Calculated properties

[LAK ΔSCF on r2SCAN geometries] a-InGaZnO4 (low density, 4.75 g/cc), O atom (neighbours Zn at 1.87 Å (which has 4 O), In at 2.04 Å (5 O), In at 2.10 Å (4 O); 2.84 Å from the defect) at interstitial H (charge -1; as H on metal; nearest metals In at 1.7 Å, Ga at 2.8 Å, Ga at 3.5 Å and Zn at 3.7 Å) (remark: not checked against measurements; a learned potential made the glass; usually not the lowest form at this charge; without the cell's charged background, about 0.2 eV higher per unit of positive charge): ΔBE(O 1s) relative to the O mean in the defect-free film = -1.01 eV